DFT results

Crystal & Case & Theory & Remark & Quadrupole coupling C_Q of ¹⁷O [MHz] & Field-gradient asymmetry η \\
\hline
InGaZnO4 (amorphous) & O atom (of a hydroxyl; neighbours Ga at 1.89 Å (which has 4 O), In at 2.25 Å (6 O); H at 0.984 Å; 0.98 Å from the defect) at interstitial H (charge -1; as a hydroxyl; nearest metals Ga at 2.5 Å, In at 2.7 Å, In at 2.9 Å, In at 2.9 Å and Zn at 3.0 Å) & HSE06 on r²SCAN geometries & such values missed their lab check; a learned potential made the glass; it may ionize in a larger cell; metals trap two of the electrons, and in HSE06 such forms are almost never as stable as charge +1; includes a lasting rearrangement of the glass & -6.12 & 0.76 \\